DFT results

Crystal  System  Theory  Result
otherwise H-covered Si(110)  reaction SiH4(g) → SiH3* + H* (dissociative adsorption; SiH3 goes to the Ge atom and H to the Si atom) at two bonded surface atoms (bare Si and bare Ge), 1.25 nm² cell  r2SCAN+rVV10  Si-Ge bond length of the newly formed bond in the product 2.39 Å; H-Si bond length of the newly formed bond in the product 1.50 Å
H/Ge(001)-(2×1)  reaction Si3H8(g) + H* → SiH3* + Si2H6(g) (exchange with a surface group; the molecule's Si atom gives one of its own H atoms to the leaving group, and takes the surface's) at a surface Ge atom, lateral cell area of 2.56 nm²  r2SCAN+rVV10  Si-Ge bond length of the newly formed bond in the product 2.37 Å; Si-H bond length of the newly formed bond in the product 1.49 Å